Relaxed structures from a DFT study of a Si vacancy near the interface of SiO2 on 4H-SiC(1-100)

They can include metastable forms and reference structures, such as a clean host or a free molecule. Learned potentials proposed many of the starting structures, and made any amorphous part.

A periodic cell (C80H4O69Si111, charge -4), relaxed in HSE06:
264
Lattice="12.3112 0 0 0 10.0772 0 -0.1149 0.7693 25.09" pbc="T T T"
Si 7.631 5.165 0.222
Si 4.534 5.279 0.202
C 7.769 7.069 0.214
C 1.493 7.185 0.248
C 4.613 7.194 0.166
H 3.01 10.025 0.159
Si 1.479 5.296 0.339
Si 10.747 5.145 0.388
C 10.746 7.037 0.384
Si 3.032 2.78 1.146
C 9.154 4.537 1.144
C 6.078 4.573 1.058
Si 6.173 7.771 1.091
Si 12.296 2.645 1.183
Si 6.103 2.683 1.163
C -0.006 4.534 1.183
C 3.035 4.677 1.187
Si 3.06 7.766 1.159
Si 9.218 7.757 1.231
Si 12.282 7.762 1.212
C 3.039 9.633 1.183
C 9.196 9.65 1.192
C 12.243 9.638 1.194
C 6.175 9.652 1.169
Si 9.186 2.69 1.256
Si 4.587 0.198 2.035
C 1.532 2.084 2.036
C 4.551 2.099 2.001
Si 1.505 0.189 2.065
Si 7.668 0.184 2.135
Si 10.73 0.182 2.121
C 7.636 2.082 2.075
C 10.749 2.077 2.075
Si 6.116 5.215 2.908
C 3.055 7.135 2.92
C 6.152 7.112 2.862
C 12.29 7.098 2.947
Si 3.051 5.249 2.97
Si 9.179 5.21 2.952
Si 12.282 5.199 2.974
C 9.211 7.104 2.959
Si 1.515 2.699 3.84
Si 4.586 2.698 3.822
C 1.514 4.591 3.844
C 4.584 4.59 3.801
C 7.645 4.586 3.809
C 10.733 4.58 3.815
Si 1.515 7.747 3.844
Si 4.606 7.764 3.811
C 1.502 9.632 3.825
C 4.588 9.646 3.772
C 10.742 9.624 3.835
Si 7.653 2.689 3.866
Si 10.73 2.691 3.861
Si 7.667 7.745 3.853
Si 10.748 7.743 3.867
C 7.67 9.619 3.855
Si 3.062 0.172 4.717
Si 12.269 0.172 4.743
C 3.046 2.074 4.699
C 6.109 2.073 4.687
C 9.203 2.072 4.715
C 12.283 2.076 4.711
Si 6.128 0.167 4.777
Si 9.193 0.161 4.818
Si 1.507 5.225 5.632
Si 4.588 5.233 5.592
Si 7.659 5.232 5.615
Si 10.737 5.231 5.608
C 1.513 7.117 5.611
C 4.584 7.102 5.563
C 7.669 7.114 5.595
C 10.76 7.094 5.605
C 6.006 9.581 6.405
C 9.327 9.582 6.449
Si 3.055 2.693 6.483
Si 6.173 2.677 6.489
Si 9.157 2.679 6.522
Si 12.261 2.694 6.497
C 3.048 4.585 6.492
C 6.098 4.601 6.451
C 9.226 4.604 6.468
C 12.273 4.585 6.495
Si 3.071 7.753 6.477
Si 6.141 7.811 6.479
Si 9.201 7.81 6.501
Si 12.269 7.754 6.498
C -0.015 9.635 6.51
C 3.028 9.636 6.491
C 4.588 2.071 7.319
C 7.66 2.221 7.339
Si 4.645 10.239 7.324
C 1.496 2.075 7.353
C 10.748 2.081 7.391
Si 10.69 10.244 7.37
Si 1.506 10.254 7.366
Si 6.138 5.231 8.221
Si 9.193 5.233 8.25
C 6.149 7.114 8.243
Si 3.063 5.219 8.274
Si 12.252 5.222 8.274
C -0.038 7.114 8.285
C 3.065 7.113 8.267
C 9.211 7.115 8.269
Si 7.664 2.673 9.048
Si 1.486 2.687 9.113
Si 4.613 2.685 9.058
C 1.489 4.582 9.141
C 7.655 4.601 9.115
Si 1.514 7.742 9.133
Si 4.643 7.74 9.122
Si 7.68 7.81 9.142
C 4.602 9.61 9.12
Si 10.732 2.695 9.165
C 4.611 4.584 9.161
C 10.726 4.596 9.205
Si 10.713 7.757 9.164
C 1.503 9.626 9.157
C 10.758 9.633 9.178
C 7.692 9.579 9.299
C 3.053 2.04 9.899
C 6.111 2.058 9.948
Si 6.185 10.241 9.947
C 9.195 2.07 10.013
Si 3.078 10.217 9.981
Si 9.17 10.253 10.002
C -0.014 2.091 10.099
Si -0.037 10.261 10.06
Si 7.653 5.239 10.831
Si 1.482 5.231 10.893
C 1.517 7.12 10.925
C 4.668 7.107 10.927
Si 4.659 5.215 10.954
Si 10.704 5.252 10.994
C 7.682 7.108 10.962
C 10.709 7.144 10.991
Si 3.038 2.689 11.581
Si 6.076 2.659 11.67
C 3.033 4.579 11.729
Si 3.116 7.691 11.75
Si 9.204 2.673 11.757
C 9.121 4.551 11.78
Si -0.038 7.758 11.787
Si 6.186 7.812 11.815
C 3.071 9.562 11.788
C 6.113 9.681 11.787
Si -0.018 2.742 11.895
C 6.204 4.534 11.85
C -0.048 4.642 11.914
Si 9.165 7.826 11.857
C -0.019 9.621 11.883
C 9.244 9.698 11.867
C 1.614 2.048 12.635
C 4.513 2.09 12.577
C 7.602 2.115 12.625
Si 4.585 10.274 12.645
Si 7.648 10.323 12.645
C 10.738 2.088 12.704
Si 1.568 10.22 12.652
Si 10.758 10.293 12.776
O 8.704 4.922 13.146
O 3.264 6.92 13.222
O 12.243 7.098 13.305
Si 2.98 5.328 13.413
Si 7.156 4.428 13.474
O 6.379 7.506 13.476
O 8.981 7.565 13.519
Si 0.087 5.501 13.574
H 10.669 2.489 13.722
O 2.116 2.514 13.93
O 7.316 2.826 13.874
Si 3.755 2.779 14.08
H 4.552 9.866 14.071
O 1.559 5.24 14.182
O 1.711 9.735 14.213
O 7.615 9.737 14.192
O 3.979 4.404 14.326
Si 7.66 8.112 14.302
O 10.862 9.874 14.393
O 6.644 5.099 14.838
O 11.408 5.097 14.808
O 4.174 2.102 15.477
Si 1.772 9.02 15.635
O 2.805 7.762 15.742
O 7.667 7.837 15.92
Si 11.206 9.431 15.892
O 0.258 8.545 15.996
Si 6.115 5.163 16.338
Si 11.352 4.685 16.352
O 11.043 3.098 16.461
O 5.091 6.42 16.459
O 9.982 8.69 16.627
O 2.305 10.11 16.736
Si 4.005 7.542 16.809
O 11.52 0.613 16.855
Si 4.2 2.856 16.89
O 5.484 3.804 16.959
O 2.962 3.869 17.131
O 10.139 5.436 17.099
O 4.648 9.036 17.086
O 0.451 4.929 17.161
O 7.424 5.269 17.243
Si 8.518 8.359 17.213
Si 11.709 2.043 17.482
O 0.946 2.429 17.74
Si 3.612 10.166 17.691
O 4.2 1.585 17.913
Si 1.537 3.933 17.855
Si 8.795 5.536 17.989
O 7.796 9.639 17.974
O 3.275 7.127 18.206
O 8.681 7.143 18.321
O 11.043 2.181 18.943
O 8.868 4.372 19.141
O 3.215 9.621 19.171
O 1.808 4.339 19.394
Si 3.35 8.043 19.539
Si 8.018 10.208 19.506
O 9.589 9.817 19.653
O 7.881 1.798 19.784
O 4.823 7.792 20.137
Si 8.542 3.27 20.316
O 2.088 7.649 20.439
O 11.711 8.204 20.358
Si 11.273 2.197 20.544
O 7.007 9.326 20.473
Si 10.675 9.401 20.773
Si 1.21 4.37 20.896
O 0.181 3.128 21.031
O 0.407 5.779 21.047
O 11.529 0.679 21.052
O 9.89 2.821 21.093
Si 0.631 7.386 21.078
Si 6.099 8.081 21.085
O 6.918 6.688 21.248
O 7.767 4.206 21.424
O 2.433 4.172 21.96
O 9.688 8.974 21.96
Si 7.793 5.667 22.183
O 9.234 6.445 22.325
O 5.461 8.357 22.524
O 0.652 7.928 22.574
Si 9.376 7.891 23.095
O 2.941 8.996 23.135
Si 2.741 4.529 23.527
O 7.326 5.48 23.721
Si 1.415 8.811 23.685
Si 4.476 8.942 23.654
O 0.755 10.312 23.68
O 4.993 10.498 23.738
O 4.093 5.434 23.76
O 7.658 0.904 23.872
O 10.493 0.878 23.904
O 1.454 5.443 23.91
O 7.997 8.22 23.911
H 10.679 5.519 24.057
O 10.651 8.109 24.06
Si 11.981 1.041 24.595
Si 6.187 1.116 24.591
Si 9.074 1.208 24.642
O 2.852 3.272 24.569
O -0.09 2.658 24.774
O 5.968 2.724 24.756
O 9.085 2.83 24.829

A periodic cell (C160H8O138Si223, charge +2), relaxed in HSE06:
529
Lattice="12.3112 10.0772 0 -12.3112 10.0772 0 -0.1149 0.7693 25.09" pbc="T T T"
Si -4.691 5.164 0.193
Si 4.522 5.273 0.18
C -4.551 7.069 0.209
C 7.761 7.072 0.216
C -7.708 7.19 0.171
C 1.483 7.178 0.247
C 4.604 7.188 0.165
H -9.286 10.021 0.198
H 3.031 10.026 0.183
Si -4.691 15.242 0.195
Si 4.524 15.356 0.188
Si 1.473 5.287 0.322
Si 1.477 15.368 0.337
C 1.483 17.256 0.269
Si -1.569 5.14 0.366
C -1.576 7.032 0.378
Si -1.566 15.223 0.373
C -1.575 17.115 0.392
Si 3.023 2.779 1.127
C -3.166 4.537 1.148
Si -9.257 7.756 1.147
Si -6.148 7.767 1.064
Si 3.048 7.756 1.127
Si 6.161 7.765 1.06
Si 3.023 12.864 1.135
C -3.164 14.619 1.148
C -6.24 14.652 1.064
C 6.073 14.651 1.069
Si -0.021 2.644 1.176
C -0.017 4.53 1.188
C 3.03 4.672 1.193
Si -3.103 7.753 1.209
Si -0.038 7.756 1.188
Si 9.207 7.754 1.221
C -9.277 9.624 1.222
C -0.085 9.636 1.204
C 3.035 9.626 1.207
C 6.161 9.65 1.195
C -6.148 9.651 1.179
C -3.125 9.651 1.197
C 9.174 9.651 1.237
Si -0.022 12.726 1.171
Si -6.218 12.765 1.151
Si -3.13 12.773 1.242
Si 6.092 12.771 1.159
C -0.014 14.614 1.198
C 3.036 14.753 1.207
Si -0.038 17.834 1.21
C -0.096 19.712 1.244
Si -3.13 2.696 1.252
C 1.526 2.083 2.044
Si -7.723 10.273 2.035
Si 1.487 10.27 2.04
Si 4.581 10.28 2.02
C -7.765 12.174 2.014
C 1.526 12.162 2.041
C 4.55 12.173 2.026
C -1.574 2.078 2.096
Si -10.819 10.268 2.064
Si -4.651 10.264 2.103
Si -1.595 10.262 2.104
Si 7.645 10.271 2.127
Si 10.703 10.265 2.143
C -4.682 12.163 2.083
C -1.572 12.159 2.087
C 7.626 12.159 2.098
Si -6.2 5.213 2.883
Si -3.134 5.208 2.925
Si 3.037 5.243 2.948
Si 6.106 5.211 2.876
C -6.164 7.109 2.866
C -0.034 7.097 2.949
C 3.041 7.131 2.918
C 6.143 7.115 2.866
Si -3.133 15.29 2.926
C 3.053 17.21 2.94
Si -0.032 5.198 2.953
C -3.109 7.101 2.961
Si -0.032 15.281 2.965
Si 3.047 15.324 2.965
C -3.111 17.188 2.975
C -0.037 17.183 2.974
Si -1.563 2.709 3.843
Si 1.514 2.704 3.819
C -4.671 4.584 3.818
C -1.586 4.589 3.827
C 1.508 4.593 3.847
C 4.581 4.598 3.806
Si -7.705 7.742 3.796
Si -4.65 7.729 3.821
Si -1.57 7.726 3.841
Si 1.5 7.742 3.819
Si 4.585 7.736 3.762
Si 7.656 7.729 3.814
C -10.823 9.633 3.844
C -7.72 9.633 3.819
C 1.482 9.63 3.817
C 4.563 9.622 3.808
Si -7.743 12.779 3.799
Si -4.662 12.782 3.837
Si -1.574 12.785 3.842
Si 1.504 12.785 3.816
Si 4.561 12.778 3.81
Si 7.655 12.781 3.843
C -4.671 14.681 3.814
C -1.588 14.678 3.834
C 4.594 14.661 3.823
Si 1.511 17.822 3.84
C -4.647 9.618 3.858
C -1.583 9.617 3.86
C 7.638 9.615 3.924
C 10.694 9.631 3.924
C 1.511 14.672 3.855
Si -1.577 17.819 3.862
Si -0.039 0.19 4.738
C -0.029 2.084 4.721
Si 6.061 10.245 4.688
Si -9.266 10.257 4.707
Si -6.19 10.259 4.713
Si -3.113 10.257 4.737
Si -0.044 10.262 4.719
Si 3.013 10.257 4.68
C 3.038 12.148 4.7
C 6.117 12.116 4.723
C -9.268 12.154 4.705
C -6.202 12.157 4.694
C -3.114 12.158 4.722
C -0.033 12.16 4.712
C 9.201 12.17 4.729
Si 9.161 10.3 4.803
Si -4.642 5.21 5.596
Si -1.573 5.216 5.602
Si 1.502 5.224 5.613
Si 4.579 5.207 5.576
C -7.703 7.099 5.587
C -4.643 7.102 5.599
C -1.571 7.106 5.616
C 1.5 7.116 5.602
C 4.571 7.124 5.556
C 7.656 7.161 5.606
Si -4.654 15.301 5.591
Si -1.583 15.32 5.607
Si 1.509 15.301 5.623
Si 4.607 15.273 5.599
C -1.594 17.233 5.641
C 1.509 17.196 5.623
Si 6.089 7.658 6.442
Si -3.064 2.683 6.497
Si -0.012 2.715 6.486
C -3.108 4.568 6.499
C -0.039 4.598 6.502
C 3.051 4.597 6.493
Si -6.173 7.738 6.479
Si -3.105 7.74 6.494
Si -0.039 7.74 6.502
Si 3.03 7.729 6.475
Si 9.183 7.785 6.542
C -9.266 9.624 6.484
C -6.18 9.627 6.484
C -3.1 9.63 6.505
C -0.036 9.629 6.491
C 3.026 9.616 6.45
Si 6.166 12.699 6.484
Si -9.263 12.779 6.47
Si -6.185 12.776 6.457
Si -3.103 12.784 6.489
Si -0.038 12.79 6.479
Si 3.042 12.775 6.46
C 6.159 14.6 6.489
C -6.194 14.678 6.46
C -3.111 14.684 6.484
C -0.046 14.684 6.501
C 3.063 14.66 6.502
Si -0.032 17.821 6.517
Si 3.065 17.81 6.49
C -0.046 19.71 6.51
C 9.053 9.744 6.663
Si 4.537 10.243 7.303
C 4.612 12.115 7.314
C -7.719 12.156 7.324
C -4.646 12.161 7.349
C 1.501 12.157 7.35
C -1.528 2.1 7.411
C 1.508 2.08 7.361
Si -10.797 10.265 7.385
Si -7.72 10.258 7.356
Si -4.639 10.263 7.37
Si -1.564 10.269 7.394
Si 1.49 10.266 7.368
Si 10.792 10.304 7.444
C 7.777 11.911 7.417
C -1.56 12.171 7.392
C 8.088 10.418 7.601
C -6.157 7.104 8.244
C 6.153 7.164 8.216
Si -6.183 15.303 8.222
Si 6.137 15.289 8.239
Si -3.088 5.228 8.268
Si -0.04 5.234 8.283
Si 3.056 5.224 8.277
C -3.093 7.118 8.268
C -0.032 7.123 8.285
C 3.066 7.122 8.257
Si -3.092 15.306 8.262
Si -0.043 15.306 8.284
Si 3.06 15.3 8.284
C -3.079 17.201 8.272
C -0.027 17.2 8.295
C 3.07 17.192 8.274
C 7.744 9.749 8.904
C 4.643 9.614 9.048
Si 1.502 2.704 9.128
C -4.637 4.572 9.085
C 1.498 4.594 9.146
Si -7.678 7.73 9.143
Si -4.628 7.749 9.149
Si 1.516 7.746 9.148
Si 4.621 7.733 9.126
Si 7.711 7.795 9.087
C -7.704 9.616 9.118
C -4.623 9.636 9.139
C 1.514 9.633 9.137
Si -7.708 12.787 9.073
Si -4.643 12.79 9.114
Si 1.491 12.78 9.119
Si 4.601 12.786 9.073
Si 7.691 12.768 9.147
C -4.652 14.688 9.08
C 1.495 14.668 9.146
Si -1.531 2.738 9.198
C -1.57 4.617 9.216
C 4.617 4.609 9.154
Si -1.575 7.753 9.184
C -10.795 9.633 9.159
C -1.546 9.643 9.169
C 10.786 9.643 9.184
Si -1.554 12.794 9.181
C -1.578 14.689 9.209
C 4.617 14.667 9.157
Si -1.556 17.825 9.194
Si 1.528 17.822 9.16
Si 6.171 10.313 9.896
C -9.245 12.131 9.906
C 3.065 12.126 9.89
C -6.194 12.155 9.947
C 6.12 12.17 9.941
Si -9.233 10.231 10.011
Si 3.075 10.238 9.97
Si -6.172 10.269 9.988
Si -3.087 10.281 10.041
Si 9.285 10.317 10.044
C -3.111 12.167 10.009
C 9.23 12.174 10.036
C 0.003 2.104 10.112
Si -0.014 10.276 10.079
C -0.006 12.179 10.097
Si 0.01 20.356 10.101
Si -4.65 5.233 10.839
Si -4.655 15.336 10.819
Si 1.492 5.242 10.915
C -7.634 7.116 10.924
C -4.62 7.133 10.926
C 1.528 7.133 10.921
C 4.679 7.125 10.898
C 7.693 7.184 10.873
Si 1.489 15.316 10.916
C 1.529 17.207 10.932
Si 4.658 5.23 10.968
Si -1.581 5.27 11.025
C -1.591 7.16 10.988
Si -1.584 15.34 11.018
Si 4.657 15.302 10.975
C -1.588 17.236 10.989
Si -9.261 12.786 11.604
Si 3.047 12.782 11.594
C 3.047 4.599 11.728
C 3.103 9.576 11.742
C -6.16 9.686 11.75
C 6.182 9.699 11.653
Si -6.232 12.767 11.697
Si 6.077 12.768 11.703
C 3.043 14.667 11.727
C -3.179 4.576 11.784
Si 3.124 7.702 11.751
Si -6.123 7.811 11.826
Si -0.021 7.77 11.803
Si 6.19 7.83 11.779
C -9.222 9.575 11.79
C -3.079 9.706 11.826
C 9.229 9.709 11.801
Si -3.095 12.777 11.781
Si 9.232 12.781 11.81
C -6.091 14.648 11.828
C 6.217 14.633 11.84
C -3.19 14.663 11.767
Si -0.015 17.843 11.813
Si 3.124 17.777 11.773
Si -3.128 17.912 11.846
Si 0.005 2.763 11.93
C -0.033 4.658 11.925
Si -3.129 7.829 11.868
C -0.002 9.634 11.871
Si -0.003 12.834 11.916
C -0.038 14.731 11.922
C -0.002 19.708 11.886
C 1.631 2.061 12.649
Si -7.702 10.291 12.644
Si 4.627 10.29 12.577
Si 7.659 10.351 12.624
C 1.629 12.13 12.634
C -7.781 12.183 12.577
C -4.698 12.214 12.619
C 4.528 12.173 12.563
C 7.616 12.213 12.614
C -1.557 2.095 12.72
Si -10.721 10.23 12.694
Si 1.594 10.225 12.665
Si -4.651 10.345 12.66
C -1.568 12.176 12.698
Si -1.538 10.302 12.783
Si 10.781 10.302 12.788
O -3.613 4.953 13.132
O -3.615 15.041 13.116
O 3.305 6.936 13.199
O 3.295 16.998 13.218
O -0.067 7.11 13.299
O -0.07 17.178 13.306
Si 3.003 5.349 13.434
O -5.913 7.514 13.449
O 6.388 7.534 13.402
Si 2.997 15.41 13.437
O -3.332 7.578 13.493
Si -5.154 14.541 13.498
Si 7.158 14.533 13.512
O -3.348 17.662 13.466
Si 0.092 5.519 13.617
Si 0.087 15.585 13.618
H -1.616 2.475 13.749
H -1.634 12.563 13.724
O 2.138 2.541 13.923
O 2.138 12.602 13.911
O -4.992 12.931 13.852
O 7.315 12.916 13.852
H -7.662 9.843 14.049
H 4.72 9.8 13.965
O 7.598 9.744 14.13
Si -8.534 12.869 14.116
Si 3.776 12.852 14.109
O 1.579 5.269 14.174
O -10.566 9.723 14.219
O -4.691 9.739 14.171
O 1.787 9.699 14.181
O 1.573 15.323 14.174
O 4.012 4.416 14.303
Si -4.644 8.113 14.328
Si 7.651 8.12 14.3
O 10.81 9.821 14.347
O 4.013 14.475 14.297
O -1.475 9.844 14.351
O -5.681 5.126 14.84
O -0.907 5.096 14.805
O -5.699 15.223 14.815
O -0.911 15.172 14.812
O -8.1 12.173 15.476
O 4.215 12.161 15.47
Si 1.791 9.004 15.643
O 2.813 7.739 15.735
O 2.796 17.823 15.743
Si 1.771 19.085 15.668
O -4.643 7.842 15.917
O 7.652 7.856 15.889
O 0.259 8.547 15.925
Si -1.108 9.427 15.882
O 0.24 18.617 15.944
Si -1.125 19.497 15.884
Si -0.958 4.69 16.374
Si -0.946 14.767 16.383
Si -6.187 15.242 16.356
Si 6.115 15.247 16.372
O -1.281 3.108 16.453
O -7.234 6.411 16.455
O 5.1 6.416 16.464
O -1.271 13.185 16.46
O -2.34 8.693 16.592
O -2.356 18.761 16.591
O -10.015 10.103 16.748
O 2.314 10.106 16.718
Si -8.32 7.531 16.834
Si 4.003 7.527 16.832
O -0.777 10.709 16.783
O 11.513 10.712 16.77
Si -8.094 12.92 16.914
Si 4.222 12.913 16.909
O -6.809 13.872 16.942
O 5.506 13.864 16.941
O 2.97 3.852 17.099
O 0.47 4.931 17.132
O -2.165 5.458 17.099
O -7.677 9.026 17.085
O 4.643 9.023 17.084
O 2.977 13.922 17.099
O 0.486 15.007 17.132
O -2.14 15.541 17.124
O -4.867 5.283 17.226
Si -3.79 8.368 17.234
Si 8.5 8.364 17.22
O -4.832 15.325 17.172
Si -0.608 2.041 17.464
Si -0.598 12.118 17.472
O 0.94 2.427 17.706
Si 3.611 10.149 17.703
Si -8.704 10.153 17.714
O 0.95 12.503 17.72
Si 1.546 3.924 17.837
Si 1.556 14 17.844
O -8.106 11.647 17.916
O 4.211 11.641 17.912
Si -3.505 5.542 18.002
O -4.523 9.646 17.962
O 7.783 9.647 17.956
Si -3.502 15.611 17.992
O 3.267 7.11 18.217
O 3.259 17.194 18.221
O -3.627 7.151 18.325
O -3.662 17.219 18.305
O -1.27 2.131 18.925
O -1.267 12.214 18.929
O -3.444 4.377 19.143
O -3.457 14.455 19.144
O -9.105 9.608 19.186
O 3.196 9.604 19.17
O 1.815 4.329 19.374
O 1.825 14.408 19.381
Si -4.303 10.214 19.502
Si 8.009 10.212 19.496
Si -8.977 8.031 19.559
Si 3.332 8.029 19.551
O -2.735 9.799 19.645
O 9.574 9.788 19.644
O -4.434 11.873 19.785
O 7.881 11.872 19.777
O -7.506 7.776 20.163
O 4.801 7.784 20.165
Si -3.768 13.339 20.31
Si 8.546 13.338 20.307
O -0.623 8.18 20.365
O -0.622 18.255 20.376
Si -1.039 2.174 20.527
O 2.074 7.642 20.457
O -5.314 9.324 20.467
O 6.997 9.326 20.462
Si -1.037 12.254 20.53
O 2.077 17.725 20.469
Si -1.649 9.391 20.761
Si -1.65 19.465 20.764
Si 1.204 4.346 20.867
Si 1.208 14.424 20.873
O 0.188 3.099 21.009
O 0.403 5.752 21.049
O 0.191 13.177 21.013
O -2.415 2.812 21.081
Si 0.61 7.36 21.065
Si -6.213 8.081 21.074
Si 6.1 8.084 21.069
O -0.795 10.74 21.064
O 11.514 10.739 21.064
O -2.413 12.894 21.081
O 0.409 15.83 21.056
Si 0.614 17.438 21.077
O -5.388 6.693 21.263
O 6.925 6.695 21.26
O -4.536 14.272 21.437
O 7.773 14.269 21.432
O 2.425 4.148 21.951
O -2.636 8.979 21.966
O 9.678 8.983 21.975
O 2.426 14.226 21.961
Si -4.524 5.651 22.168
Si -4.522 15.733 22.168
O -3.085 6.427 22.371
O -3.084 16.51 22.375
O -6.834 8.365 22.536
O 5.489 8.374 22.535
O 0.627 7.894 22.58
O 0.627 17.969 22.594
Si -2.944 7.891 23.081
O 2.93 8.978 23.142
Si -2.939 17.971 23.089
O -9.389 8.98 23.156
Si 2.732 4.504 23.496
Si 2.736 14.585 23.504
Si -7.846 8.936 23.628
Si 4.469 8.935 23.623
O -5.005 5.464 23.724
Si 1.397 8.793 23.651
O -11.568 10.291 23.735
O 0.756 10.301 23.704
O -5.007 15.552 23.724
Si 1.394 18.864 23.671
O 4.08 5.415 23.768
O -7.358 10.499 23.769
O 4.954 10.497 23.783
O 4.084 15.495 23.776
O 1.448 5.412 23.921
O -4.313 8.24 23.932
O 8.005 8.246 23.942
O -1.829 10.949 23.914
O -4.674 10.977 23.884
O 7.636 10.966 23.905
O 1.454 15.493 23.936
H -1.637 5.489 24.047
O 10.471 10.927 23.951
O -1.671 8.109 24.067
H -1.628 15.576 24.054
O -1.668 18.188 24.079
Si -0.349 1.026 24.607
O 2.849 3.261 24.577
Si -0.34 11.114 24.576
Si -6.147 11.194 24.573
Si 6.164 11.194 24.585
Si -3.251 11.285 24.619
Si 9.052 11.278 24.647
O 2.859 13.341 24.586
O -0.111 2.642 24.797
O -0.1 12.73 24.787
O -6.356 12.802 24.768
O 5.957 12.799 24.78
O -3.239 12.904 24.835
O 9.064 12.897 24.85
